First-principles data

In2NAs [P3m1, No. 156] (+3% biaxial strain in the (10-10) plane) was studied in GGA-PBEsol, where its intrinsic resistivity at 300 K equals 60 micro-ohm cm. Within r²SCAN, Ga5PAs3Sb [R3m] (+1.5% uniaxial strain along [11-20]) is found to have an average volume per atom of 24 Å3/atom. MgSnF6 [Fm-3m] was studied in PET-MAD-S 1.6 (machine-learned potential), where its bulk modulus B_0 equals 81 GPa. Within r²SCAN, PtIrAl2 [Fm-3m, No. 225] is found to have a density ρ of 13.12 g/cm^3, a mean nearest-neighbour distance of 2.627 Å, a cell parameter a of 6.067 Å and an avg. NN distance at the Ir site (8 neighbors) of 2.627 Å. PtAuNi2Si2 [P3m1, No. 156] was studied in N12, where its near-Fermi-level density of states (DOS, window half-width ≈ 0.2 eV) equals 0.360 states/eV per atom. TaHfMoRh [P4mm, No. 99] was studied in PET-OMat-S (machine-learned potential), where its shear modulus (VRH average) equals 72.04 GPa, its Hill Young's modulus E_H equals 192.6 GPa, its elastic stiffness constant C11 equals 300.8 GPa, its elastic stiffness constant C12 equals 175.9 GPa, its elastic stiffness constant C13 equals 118.6 GPa and its elastic stiffness constant C33 equals 344.4 GPa. Within HSE, In2Al [C2/m, No. 12] is found to have an average volume per atom of 23 Å3/atom. ordered Zn0.4Cd0.6S0.2Se0.8 [Imm2, No. 44] was studied in GLLB-SC, where its hole effective mass m_h* harmonically averaged over directions equals 0.331 m0. Zr3C2 [C2/m, No. 12] was studied in GGA-PBEsol, where its wavenumber of the lowest-lying optical phonon at the Brillouin zone centre (negative if imaginary) equals 182.1 1/cm, its λ_ep equals 0.264 and its 300 K electron mean free path equals 8.831 nm. ordered Ba0.5Ca0.5Si2 [P-3m1, No. 164] was studied in GGA-PBEsol, where its formation energy equals -0.4 eV/atom. Within r²SCAN+SOC, SrAg2PtGe [I4mm, No. 107] is found to have an average volume per atom of 21 Å3/atom. Within HSE, HfAg2 [P4/nmm] (at 5 GPa) is found to have an average volume per atom of 18 Å3/atom.